Computed values

PBEsol gives interstitial C at the coincidence interface of Si-terminated NiSi2(111) with O-terminated α-quartz SiO2(0001) (1 solute per 0.88 nm², 7:4 surface unit cell match, twist angle 19.1°, SiO2 strain 2.4% and 2.4%) (remark: not checked against measurements; an idealized interface, with no sites tried inside the SiO2; the partner has distorted) an E_seg,min (bulk interstitial reference in NiSi2, negative = bound) of -2.06 eV.

rev-vdW-DF2 predicts that CH3CH2I adsorbed on Ir(111) with a precoverage of 7.8 CO nm⁻² (A = 1.03 nm²) (remark: the layer rearranges into a higher form than its reference, and a lower one may exist) has a Bader net charge Q_ads of 0.41 e, a change in work function due to adsorption of -1.04 eV and a highest adsorbate normal-mode frequency (harmonic approximation) of 3112 1/cm.

r2SCAN on r2SCAN+rVV10 geometries predicts that a Cl atom (in Cl2Ti; bonded to Ti; accepting an H bond from O; one of 2 alike) of the adsorbed product of the step O-H* + O-TiCl3* → (O)2TiCl2* + HCl (earlier: TiCl4 binds at O-H and loses Cl as HCl) on hydroxylated α-Al2O3 (0001) facet with bridge-bonded OH at a surface concentration of 15.3/nm² (coverage = 0.73/nm2) (remark: the product may have lower forms) has a Bader atomic charge q(Cl) in the electronic ground state of -0.68 e, a q_Bader(Cl) with the core hole (hole charge included) of 0.05 e, an adsorbate's uptake of Bader electrons in response to core ionisation (overstates the charge transfer) of 0.27 and an initial-state ΔBE(Cl 2p3/2) range across like atoms (max − min) of 0.22 eV.

HISS gives V_Ga near the interface of pseudomorphic Al0.25Ga0.75N on GaN(0001) (6.1 Å deep in Al0.25Ga0.75N, from interface 2 (N-polar (000-1) GaN against Al0.25Ga0.75N), 4-fold N coordinated) (remark: one site in one model; the same calculation in HSE06 missed its lab check) a (0/-1) charge transition level above the VBM of GaN of 1.58 eV, a (-1/-2) charge transition level above the VBM of GaN of 2.09 eV and a (-2/-3) charge transition level above the VBM of GaN of 2.56 eV.

r2SCAN predicts that an In atom (bonded to 5 O at 2.07 to 2.28 Å) in amorphous In-Ga oxide (In:Ga = 1:1) (defect-free, quenched sample 8) (remark: such values missed their lab check, which had only other elements; a learned potential made the glass) has a quadrupole coupling constant C_Q of ¹¹⁵In of 334 MHz and an electric-field-gradient (EFG) asymmetry η of 0.78.

PBEsol gives SrTiO3 perovskite (2 Na_Sr + 1 O vacancy per 8 f.u.) (minimum-energy configuration among those sampled, fully optimized, P1 symmetry, a ≤ b ≤ c in pseudocubic notation) (remark: not checked against measurements; its symmetry isn't settled; omits the quantum motion that keeps real SrTiO3 non-polar; includes local shifts around the defects) a mean polar off-centring of titanium along the a axis of 0.015 Å, an average Ti polar off-centering along b of 0.061 Å and an avg. Ti polar shift ∥ c of 0.049 Å.

HSE06 ΔSCF gives an O atom (bonded to 3 Al at 1.73 to 1.82 Å; 4.3 Å from the defect's centre; 3.0 Å into the amorphous Al2O3 from the interface) at an O vacancy (charge +1; spin moment 1 μB; 0.5 Å into the amorphous Al2O3 from the interface) in a stack of bilayer of a-ZrO2 on top of a-Al2O3 (remark: atoms' shifts narrowly missed their lab check; one small model of the interface; the mean of any spin-split line; includes this model's interface dipole) an O 1s binding energy shift relative to the average inside the defect-free amorphous ZrO2 of 0.57 eV.

optB88-vdW//rev-vdW-DF2 gives cleavage of SiH3Cl* into SiH2Cl* + H* on a CoSi2(111) slab terminated by Si and pre-covered by 6.3 CH2CHCH2 per nm² (A = 1.12 nm²) (remark: the same calculation in rev-vdW-DF2 missed its lab check on clean surfaces' barriers; the surface itself rearranges; the barrier may be too high, as the path starts above the reactants' lowest state; the layer rearranges into a higher form than its reference, and a lower one may exist; the search may have missed a lower arrangement of the layer; a lower path may have been missed; DFT didn't follow the whole path) an activation energy from the adsorbed reactant of 2.16 eV.

HSE06 gives a Zn atom (bonded to 4 O at 1.90 to 2.09 Å; 3.2 Å from the defect's centre; 1.8 Å into the amorphous InGaZnO4 from the interface) at an O vacancy with added F (charge +1; 4.0 Å into the amorphous InGaZnO4 from the interface) in a stack of a-SiO2 on a-InGaZnO4 (model 2) (remark: one small model of the interface; includes a wider rearrangement of the stack; atoms move off their sites) an IAO partial charge on Zn in the ground state of 1.53 e.

PBEsol predicts that the Mn solute atom at the (0001) surface of Ru (space group #194) (unreconstructed vicinal (01-19), close-packed A step (square microfacet), alternating A/B steps, avg. terrace width 10.5 Å, substitution site: top-layer Ru at mid-terrace, 1 Mn/8.1 Å of step) has a perpendicular distance d⊥ above the bulk-terminated terrace of -0.04 Å and a minimum Mn-Ru distance of 2.58 Å.

HSE06 on r2SCAN+rVV10 geometries gives zinc blende Al0.75Sc0.25N with C on 2.08% of the anion sites and O on 2.08% of the anion sites (relaxed lattice parameters and positions (zero stress), one Al36Sc12CN46O SQS, no configurational averaging) (remark: not checked against measurements) a valence-band maximum relative to that of the wurtzite phase, aligned at the anions of -0.16 eV and a ΔEc relative to wurtzite (anion-aligned) of -0.78 eV.

r2SCAN-D4/SMD//B3LYP-D4 predicts that Zr–O bond cleavage in Zr(OH)2F-OZr(OH)3 (a cluster model of ZrO2) by HCl in aqueous solution (extra explicit H2O: 3, etchant: 1 mol/L, preassociated, pathway: metal binds incoming ligand first) (remark: this method missed its lab check; the change with temperature is unreliable; the metal has fewer neighbors than in many solids, so may react far more easily than its film; the metal may hold too few waters; ωB97M-V's barriers on metals are below measured ones; forms with a further bridge, which can be much lower, were left out) has a log10 k (Eyring, per bond, k in s⁻¹, 80 °C, 1 M preassociated etchant) of 4.9.

r2SCAN gives an In atom (bonded to 5 O; to 4 O without the defect; 2.82 Å from the defect) at interstitial H (charge -1; as a hydroxyl; nearest metals Zn at 2.5 Å, Zn at 2.6 Å, Ga at 2.7 Å, In at 2.7 Å and In at 2.8 Å) in a-In–Ga–Zn–O with cation ratio In:Ga:Zn = 5:1:6 (remark: not checked against measurements; a learned potential made the glass; it may ionize in a larger cell; metals trap two of the electrons, and in HSE06 such forms are almost never as stable as charge +1; includes a lasting rearrangement of the glass; without the cell's charged background, about 0.2 eV higher per unit of positive charge; with the core hole its sign may differ) an initial-state In 1s binding energy relative to the average for indium in the defect-free film of -0.15 eV and an initial-state indium 1s core-electron binding energy minus that of the same atom without the defect of -0.12 eV.

r2SCAN predicts that an In atom (with a share of the trapped electrons; neighbours O at 2.13, 2.13, 2.23 and 2.33 Å; nearest metal In at 2.85 Å; 3.5 Å from the defect) at interstitial H (charge -1; as a hydroxyl; nearest metals Zn at 2.5 Å, In at 2.6 Å, In at 2.9 Å, In at 2.9 Å and In at 3.0 Å) in amorphous In-Zn-O with In:Zn = 5:1 (remark: a learned potential made the glass; it may ionize in a larger cell; metals trap two of the electrons, and in HSE06 such forms are almost never as stable as charge +1) has a number of s electrons gained within the atom's sphere on introducing the defect of 0.09.

binary-encounter-Bethe (BEB) theory on G0W0 levels//ωB97X-D3(BJ) gives gaseous RuCp(allyl) (name: (allyl)(cyclopentadienyl)ruthenium) (remark: not checked against measurements) an electron-impact ionization rate constant (Maxwellian EEDF, Te = 2 eV) of 2.1e-15 m³/s, an electron-impact ionization rate constant (Maxwellian EEDF, Te = 3 eV) of 1.1e-14 m³/s, an electron-impact ionization rate constant (Maxwellian EEDF, Te = 5 eV) of 5.5e-14 m³/s and an electron-impact ionization rate constant (Maxwellian EEDF, Te = 10 eV) of 2.3e-13 m³/s.

PBEsol on HSE06 geometries gives the Hf-Zn pair (Hf_Al–Zn_Al) in wurtzite AlN (charge -1, spin 1/2, about Cs symmetry, nucleus: Al with 4 N at 1.89 to 1.93 Å, 2.99 Å from the atom with the most spin, mean of 2 alike) a ²⁷Al CQ of -1.40 MHz and a N↑ − N↓ in the atom's Voronoi cell of 0.102 electrons.

HSE06 at r2SCAN's lattice gives the As-C pair (As_C–C_i) in C (space group #227) (net charge +2, C1 with pseudo-Cs symmetry) a smallest bond length r(C–C) in the defect center of 1.301 Å.

HSE06 ΔSCF on r2SCAN+rVV10 geometries predicts that a surface Hf atom (bonded to 6 O, and to N of the adsorbate; 1.3 Å below the adsorbate-free surface's top heavy atom; one of 3 alike) beside the adsorbed product of the step ZrCp(NMe2)3 → Zr(C5H5)(NMe2)2* + NMe2* on bare m-HfO2(-111) surface (coverage = 0.76/nm2) (remark: its lab check passed, but had no case like this; its calibration, in a metal, may not carry over; the product may have lower forms; less sure for a transition metal in a compound) has a Hf 4f7/2 BE (vs. E_vac of the adsorbate-free surface, one-point calibration to experiment) of 21.54 eV.

r2SCAN gives an O atom (bonded to 1 Ga and 2 Zn; 2.80 Å from the defect) at an O vacancy holding two H (charge 0; as two H on metals; the missing O was bonded to 1 Ga and 3 Zn; nearest metals Ga at 1.8 Å, Zn at 2.0 Å, Zn at 2.7 Å, Zn at 2.8 Å and Zn at 3.1 Å) in amorphous Ga-Zn-O with Ga:Zn = 1:5 (remark: such values missed their lab check; a learned potential made the glass) an oxygen-17 quadrupolar coupling C_Q of 4.47 MHz and an electric-field-gradient (EFG) asymmetry η of 0.80.

r2SCAN+rVV10 gives the etch step (*Si)2(*SiH)SiH + F2(g) → (*Si)(*SiH)SiHF + *SiF (F2 breaking the Si-Si back bond; doped with P; P in place of a subsurface Si, two bonds from the site) on (100) silicon with a 2×1 dimer reconstruction and every dimer atom singly H-terminated (in-plane cell area of 1.18 nm²) (remark: for very heavy doping, and the dopant's effect is uncertain by about 0.1 eV) a new Si-F bond length in the product, shorter of two of 1.61 Å and a newly formed Si-F bond distance in the relaxed product, longer of two of 1.63 Å.

HSE06 predicts that the oxygen vacancy (V_O) close to the interface of arsenic-terminated GaAs(001) with Al2O3 (located 2.2 Å into the amorphous Al2O3 film from interface 1, the upper As-terminated (001) GaAs surface, bonded to 4 Al atoms) (remark: one site in one model; a nearby site is lower; a lower state of another sort isn't counted; includes a wider rearrangement of the stack; not converged with the cell's size; a lower structure may be missing; this method missed its lab check) has a (+2/0) charge transition level above the VBM of GaAs of 0.25 eV, an Ec − E(+2/0), GaAs of 1.00 eV, a (+2/0) charge transition level above the VBM of amorphous Al2O3 of 4.20 eV and an Ec − E(+2/0), amorphous Al2O3 of 1.24 eV.

r2SCAN gives Zn segregated at the Σ3 (112)[1-10] symmetric tilt grain boundary in fcc Rh (solute at the Rh site with the most free volume, 1 atom per 0.71 nm²) (remark: this method missed its lab check) a solute binding energy relative to a substitutional site in bulk Rh, negative if bound of -0.04 eV.

rev-vdW-DF2//r2SCAN+rVV10 gives the reaction Hf(NH3)* + 4 F* → Hf vacancy + HfF4(NH3)(g) at a top Hf atom (originally bonded to 6 F; already out on the surface, 6.3 Å from its lattice site) on F-covered monoclinic HfO2(-111), 18.3 F atoms/nm² (rebuilt surface geometry, in-plane cell area 1.31 nm²) (remark: not checked against measurements; the surface has many rebuilt forms, and lower ones may exist; the surface is metastable, as it has a lower form) an energy change on desorption of the etch product of 2.27 eV.

r2SCAN on r2SCAN+rVV10 geometries gives a Se atom (in C3H9ClSbSeSi; bonded to Si and Sb; accepting an H bond from O) of the adsorbed product of the step O-SbCl2* + Se(SiMe3)2 → O-SbCl(Se(SiMe3))* + SiMe3Cl (earlier: SbCl3 binds at O-H and loses Cl as HCl) on (101)-oriented α-cristobalite SiO2 with a single-silanol surface concentration of 4.9 × 10¹⁴ cm⁻² (coverage = 0.61/nm2) (remark: the product may have lower forms; less sure, as electrons probably drifted into a level that the hole pulls down) a q_Bader(Se) with the core hole (hole charge included) of -0.54 e and an adsorbate's uptake of Bader electrons in response to core ionisation (overstates the charge transfer) of 0.15.